First-principles data

formula & space group & case & functional & remark & result \\
\hline
TiPo & P6$_{3}$/mmc & (10$\bar{1}$0) slab, 12.9 Å thin film & r2SCAN+SOC & - & DOS within ~0.2 eV of E$_{F}$ 0.891 states/eV per atom \\
Rh-Co-Ni-Al compound RhCo$_{2}$NiAl$_{4}$ & R$\bar{3}$m & - & DFT-LDA & - & DOS within ~0.2 eV of E$_{F}$ 0.665 states/eV per atom; DOS spin polarization near E$_{F}$ 3.70 %; largest local spin magnetic moment μ$_{spin}$ 0.275 μB \\
W2Mo7Pt3 & Pm & Hf substituting for Mo (site 3 of 4), 1 in 14 & TM & - & DOS within ~0.4 eV of E$_{F}$ 0.848 states/eV per atom \\
barium tin telluride (Ba$_{2}$SnTe$_{3}$) & P$\bar{1}$ & P-on-Te substitution (5-fold site), 1/18 substitution & r2SCAN+rVV10 & - & total spin moment per cell 1 μB; largest local spin magnetic moment μ$_{spin}$ 0.155 μB \\
Zr$_{8}$In$_{2}$C$_{3}$N$_{3}$ & P$\bar{3}$m1 & neutral C-site vacancy (site 2 of 2), 48-atom simulation cell, with respect to the elemental phases & r2SCAN+SOC & doubtful: it includes the strain energy of another functional's geometry & energy of formation 2.9 eV \\
palladium lead fluoride (PdPbF$_{6}$) & R$\bar{3}$m & (11$\bar{2}$0) slab, 3.7 Å thin film & r2SCAN+rVV10 & - & calculated minimum direct energy gap 1.976 eV \\
La-Pd-In compound LaPd$_{3}$In$_{2}$ & P6$_{3}$/mmc & neutral In-site vacancy, 36 atoms per supercell & MS-B86bl & - & DOS within ~0.4 eV of E$_{F}$ 0.538 states/eV per atom \\
Ti-Mo-Pt compound Ti$_{3}$Mo$_{2}$Pt & P4/mmm & (110) slab, 8.9 Å thin film & BEEF-vdW & - & DOS within ~0.2 eV of E$_{F}$ 1.129 states/eV per atom \\